{"compound": "Pb3S2Se", "space_group": "Cmcm", "method": "GGA-PBEsol", "remark": "doubtful: it includes the strain energy of another functional's geometry", "energy relative to the ordered Imm2 structure [meV/atom]": -1.728}
{"compound": "CdZn2Se3", "space_group": "No. 8", "system": "Cm order", "method": "DFT-LDA", "remark": "doubtful: it includes the strain energy of another functional's geometry", "energy relative to the ordered Imm2 structure [meV/atom]": 10.42}
{"compound": "GaAl2Sb3", "space_group": "No. 8", "method": "PET-MAD-S 1.6 (machine-learned potential)", "energy relative to the ordered Imm2 structure [meV/atom]": -0.735}
{"compound": "Zn3S2Se", "space_group": "No. 9", "method": "Stillinger-Weber (force field)", "energy relative to the ordered Imm2 structure [meV/atom]": 0.150}
{"compound": "PbCd2S3", "space_group": "Cc", "system": "P1 order", "method": "GGA-PBE", "energy relative to the ordered Imm2 structure [meV/atom]": -1.634}
{"compound": "In2GaN3", "space_group": "No. 9", "method": "SevenNet-l3i5+D3(BJ) (machine-learned potential)", "energy relative to the ordered Imm2 structure [meV/atom]": -5.235}
{"compound": "BaSrPb2O6", "space_group": "No. 51", "system": "Pmma order with 67% unlike pairs", "method": "r²SCAN", "energy relative to the ordered Imm2 structure [meV/atom]": 3.231}
{"compound": "Al3PAs2", "space_group": "No. 9", "method": "r²SCAN", "remark": "doubtful: it includes the strain energy of another functional's geometry", "energy relative to the ordered Imm2 structure [meV/atom]": -0.448}
{"compound": "MgZn2S3", "space_group": "No. 9", "method": "r²SCAN", "energy relative to the ordered Imm2 structure [meV/atom]": -0.343}
{"compound": "Ga3PAs2", "space_group": "No. 9", "method": "GFN1-xTB (tight binding)", "energy relative to the ordered Imm2 structure [meV/atom]": -0.194}
{"compound": "In2AlAs3", "space_group": "Cc", "method": "GGA-PBEsol", "remark": "doubtful: it includes the strain energy of another functional's geometry", "energy relative to the ordered Imm2 structure [meV/atom]": -1.728}
{"compound": "GaScAl2O6", "space_group": "No. 51", "system": "Pmma order with 67% unlike pairs", "method": "DFT-LDA", "remark": "doubtful: it includes the strain energy of another functional's geometry", "energy relative to the ordered Imm2 structure [meV/atom]": 12.64}
{"compound": "In2Ga2AlP5", "space_group": "No. 5", "system": "C2 order", "method": "PBEsol+D3(BJ)", "remark": "doubtful: it includes the strain energy of another functional's geometry", "energy relative to the ordered Imm2 structure [meV/atom]": -0.416}
{"compound": "In2GaP3", "space_group": "No. 9", "method": "PBE+D3", "remark": "doubtful: it includes the strain energy of another functional's geometry", "energy relative to the ordered Imm2 structure [meV/atom]": -1.880}
{"compound": "TiVW2N2", "space_group": "No. 20", "method": "MS2", "remark": "doubtful: it includes the strain energy of another functional's geometry", "energy relative to the ordered Imm2 structure [meV/atom]": -4.197}
{"compound": "Cu2GeSe3", "space_group": "Cc", "method": "PW91", "remark": "doubtful: it includes the strain energy of another functional's geometry", "energy relative to the ordered Imm2 structure [meV/atom]": 1.608}
{"compound": "LaLuAl2O6", "space_group": "No. 51", "system": "Pmma order with 67% unlike pairs", "method": "r2SCAN+rVV10", "remark": "doubtful: it includes the strain energy of another functional's geometry", "energy relative to the ordered Imm2 structure [meV/atom]": 12.62}
{"compound": "HfTiVN3", "space_group": "C2/m", "method": "LDA (VWN)", "remark": "doubtful: it includes the strain energy of another functional's geometry", "energy relative to the ordered Imm2 structure [meV/atom]": -7.174}
{"compound": "Ga3AsSb2", "space_group": "No. 8", "system": "Cm order", "method": "GGA-PBE", "remark": "doubtful: it includes the strain energy of another functional's geometry", "energy relative to the ordered Imm2 structure [meV/atom]": -0.019}
{"compound": "TiWTaC3", "space_group": "No. 12", "method": "PW91", "remark": "doubtful: it includes the strain energy of another functional's geometry", "energy relative to the ordered Imm2 structure [meV/atom]": 3.482}
{"compound": "Pb2ZrSnO6", "space_group": "No. 38", "method": "GGA-PBEsol", "energy relative to the ordered Imm2 structure [meV/atom]": 16.33}
{"compound": "Sn3SSeTe", "space_group": "No. 5", "system": "C2 order with 57% unlike pairs", "method": "PET-OMat-S (machine-learned potential)", "energy relative to the ordered Imm2 structure [meV/atom]": -5.676}
{"compound": "Zn5S2SeTe2", "space_group": "No. 22", "method": "DFT-LDA", "energy relative to the ordered Imm2 structure [meV/atom]": 3.342}
{"compound": "GeSc2Se2Te2", "space_group": "C2", "method": "MS2", "remark": "doubtful: it includes the strain energy of another functional's geometry", "energy relative to the ordered Imm2 structure [meV/atom]": 2.497}
{"compound": "GaAl2P3", "space_group": "Cm", "method": "optB88-vdW", "remark": "doubtful: it includes the strain energy of another functional's geometry", "energy relative to the ordered Imm2 structure [meV/atom]": -0.369}